Compound  Symmetry  Functional  Formation energy from the elements [eV/atom]
CHfO8Si2  P3  MACE-MPA-0 (machine-learned potential)  -2.5